Q: What does r2SCAN meta-GGA give for orthorhombic AuNb2Ta3 (Cmmm, no. 65)?
A: The volume is 18 Å3/atom.